DFT results

CsNb3O8 (Cmcm), temperature: 300 by Boltzmann equation in r2SCAN → r²SCAN-calculated mean κph at room temperature 2.55 W m-1 K-1, lattice contribution to the thermal conductivity along the least conducting axis at room temperature, calculated by solving the BTE with the r²SCAN functional 1.00 W m-1 K-1, ratio of largest to smallest principal lattice thermal conductivity at room temperature from the phonon Boltzmann equation at the r²SCAN level 4.65, average phonon broadening relative to mode frequency at room temperature from the BTE with the r2SCAN functional 2.78 %, coherence fraction κC/(κP + κC) at room temperature from r2SCAN BTE calculations 12.71 %